When the reaction O-H* + HfCl4 → O-HfCl3* + HCl at a full inhibitor layer of phenol (bound by phenol + OH* → C6H5O* + H2O; 4.1 per nm²), less one molecule per cell, on amorphous SiO2 with 4.1 OH per nm² (1.45 nm² cell) is calculated with r²SCAN+rVV10 (remark: one patch of a glass that a learned potential made; the slab has a lower form), the r‡(H–Cl) for the reacting atoms is 1.45 angstrom, the r‡(Hf–O) for the reacting atoms is 2.09 angstrom, the r‡(O–H) for the reacting atoms is 1.45 angstrom and the r‡(Hf–Cl) for the reacting atoms is 2.59 angstrom.
We ran r²SCAN+rVV10 on the reaction HfCl4 → HfCl3* + Cl* (opening one of the surface's Si-Si bonds) on Si$_{0.5}$Ge$_{0.5}$(100) with OH on the Si end and H on the Ge end of each dimer, placed on alternate sides of the row (supercell area of 1.22 nm²) (remark: one random arrangement of the alloy) and found that its Hf–Si separation at the saddle point for the bond that forms is 2.70 angstrom, its Cl–Si separation at the saddle point for the bond that forms is 2.24 angstrom, its d$_{TS}$(Hf–Cl) of the bond cleaved in the reaction is 3.00 angstrom, its transition-state distance of the cleaved Si-Si bond is 3.22 angstrom and its lower bound for the imaginary normal-mode frequency of the first-order saddle point is 67 1/cm.
When (diisopropylamino)silane adsorbed on a full inhibitor layer of butanethiol (bound by BuSH → C4H9S* + ½ H2; 6.1 per nm²) on clean W(110) surface (supercell area of 1.48 nm²) is calculated with r²SCAN+rVV10 (remark: not checked against measurements), the energy change on adsorption of the intact molecule (negative if bound) is -0.37 eV.
When H2 adsorbed on TiN(111), with a full layer of O in the places of the next N, and H on one O in three, carrying the product of O-H* + Ru(EtCp)2 → O-Ru(EtCp)* + EtCpH (0.93 nm² cell, gas at 10 Pa) is calculated with transition-state theory on rev-vdW-DF2//r²SCAN+rVV10 (remark: not checked against measurements; the precursor's own reaction is doubtful; the reference surface relaxed to a lower form), the log10 of the equilibrium fractional coverage of the molecular (non-dissociated) precursor state at 250 °C, ignoring its reactions is -7.2.
When the reaction TaCl5 → TaCl4* + Cl* at a full inhibitor layer of (dimethylamino)trimethylsilane (bound by SiMe3(NMe2) → SiC5H14N* + ½ H2; 1.9 per nm²), less one molecule per cell, on clean Ru(0001) surface (supercell area of 1.57 nm²) is calculated with r²SCAN+rVV10 (remark: an unconfirmed saddle), the r‡(Ta–Cl) for the reacting atoms is 2.98 angstrom and the r‡(Cl–Ru) for the reacting atoms is 2.48 angstrom.
When HfCl4 adsorbed on a full inhibitor layer of diethyl disulfide (bound by Et2S2 → 2 C2H5S*; 2.7 per nm²) on bare Cu(111) (1.48 nm² cell) is calculated with optB88-vdW//r²SCAN+rVV10 (remark: not checked against measurements), the energy change on adsorption of the intact molecule (negative if bound) is -0.59 eV.
We ran r²SCAN+rVV10 on the reaction C3H9OSi* + H* → C3H10OSi at a full inhibitor layer of (dimethylamino)trimethylsilane (bound by SiMe3(NMe2) + H* → SiC3H9* + C2H7N; 2.8 per nm²) on (0001) surface of wurtzite CoO bearing 5.7 bridging OH groups per square nanometre, representing cobalt native oxide (supercell area of 1.40 nm²) (remark: the saddle may be that of another motion) and found that its H–O separation at the saddle point for the bond that forms is 0.97 angstrom, its d$_{TS}$(O–H) of the bond cleaved in the reaction is 3.23 angstrom, its smallest of the 3 scissile oxygen–cobalt bond distances at the transition state is 2.13 angstrom, its longest oxygen–cobalt distance in the transition state among the 3 such bonds broken in the reaction is 4.10 angstrom, its lower bound for the imaginary normal-mode frequency of the first-order saddle point is 171 1/cm and its zero-point energy correction to the activation energy is -0.02 eV.
When the reaction O-H* + Si3H8 → O-SiH(SiH3)2* + H2 on amorphous HfO$_2$ with 6.7×10¹⁴ OH/cm² (supercell area of 1.19 nm²) is calculated with HSE06-D3(BJ)//r²SCAN+rVV10 (remark: r2SCAN+rVV10 missed its lab check on barriers; one patch of a glass that a learned potential made), the barrier height measured from the adsorbed state is 1.12 eV and the E$_{TS}$ − E(separated reactants) is 0.08 eV.